Calculated properties

The band of the umbrella of GeH3 bonded to Si (one mode per cell) at the reacting site after the step GeH4(g) → GeH3* + H* (at an adatom and the nearest rest atom (bare Si and bare Si)) on clean Si(111)-2×2 with adatoms (1.5 nm² cell) was studied in GGA-PBEsol (remark: not checked against measurements; the product may have lower forms), where its out-of-plane IR intensity per cell equals 170 km/mol. The band of the scissor of CH2 bonded to C and Si (one mode per cell) at the reacting site after the step O-H* + Si(nPr)Cl3 → O-Si(nPr)Cl2* + HCl on a-SiO2 (4.1 OH/nm²) (in-plane cell area of 1.5 nm²) was studied in r2SCAN+rVV10 (remark: not checked against measurements; one small patch, and a learned potential made the glass; the product may have lower forms), where its out-of-plane IR intensity per cell equals 0.0 km/mol.